GGA-PBEsol run on ordered Ru2Si0.5Ge0.5 (No. 187) finished: ΔEf = -0.05 eV per atom
TPSS run on TiHfCN (No. 160) (remark: doubtful: it includes the strain energy of another functional's geometry) finished: ΔEf = -1.46 eV per atom
PBE+U run on Mn6OF11 (Amm2) finished: ΔEf = -2.85 eV per atom
r²SCAN run on LaTiNO2 (No. 51) finished: ΔEf = -2.97 eV per atom